Formula; Functional; Remark; log10 of the doping limit in cm⁻³
MoS2–WS2 alloy (10% WS2) doped with Ta to 10^19.3 cm⁻³, grown at 1100 °C, anion share 0.75 and a hydrogen partial pressure of 10^−2 bar, with a post-growth anneal at 500 °C; our DFT code (r2SCAN); "hydrogen from H2 or its compound with the anion, whichever gives it the lower chemical potential; in holes, at the solubility limit"; 20.86
MoTe2 with 15% MoSe2, doped with 10^19.4 cm⁻³ Nb, grown at 675 °C with anion share 0.1; VASP (PBEsol with hybrid band edges); in holes, at the solubility limit; 20.59
WS2 (dopant: Nb, doping density: 10^19.8/cm³, growth: 1100 °C at anion share 0.76); HSE06 defect energies with mass action; in holes, at the solubility limit; 20.63
GaSb with an AlSb content of 10% and cadmium doping of 10^18.5 cm⁻³, for a growth temperature of 525 °C and an anion share of 0.2; VASP (PBEsol); in holes, at the solubility limit; 19.96
magnesium-doped GaAs with a dopant concentration of 10^16.87 cm⁻³, annealed at 500 °C after growth at 930 °C, an anion share of 0 and a hydrogen partial pressure of 10^−2 bar; VASP (PBEsol); in holes, at the solubility limit; 19.62
GaSb–AlSb alloy (40% AlSb) doped with Zn to 10^19.35 cm⁻³, grown at 695 °C, anion share 0 and a hydrogen partial pressure of 10^−4 bar, with a post-growth anneal at 350 °C; our DFT code (r2SCAN); in holes, at the solubility limit; 20.20
crystal of silicon grown at 1000 °C with aluminum impurities at a density of 10^18 cm⁻³; VASP (PBEsol with hybrid band edges); in holes, at the solubility limit; 19.16
ZnSe with a ZnTe content of 11% and arsenic doping of 10^17 cm⁻³, for a growth temperature of 800 °C and an anion share of 0.5; VASP (PBEsol with hybrid band edges); in holes, at the solubility limit; 12.35
GaAs (dopant: Be, doping density: 10^20.18/cm³, growth: 900 °C at anion share 0.6); HSE (33% exact exchange) defect energies in mass action; in holes, at the solubility limit; 20.11
WS2 with a MoS2 content of 20% and niobium doping of 10^20.6 cm⁻³, for a growth temperature of 1000 °C and an anion share of 0.8; our DFT code (r2SCAN); in holes, at the solubility limit; 20.81
CdTe, doped with 10^17.3 cm⁻³ As and 10^16.8 cm⁻³ Cl, grown at 400 °C with anion share 0.2; our DFT code (r2SCAN); in holes, at the solubility limit; 18.59
aluminum-doped 4H-SiC with a doping concentration of 10^20.15 cm⁻³, grown at 2100 °C and anion share 1; VASP (PBEsol with hybrid band edges); in holes, at the solubility limit; 17.86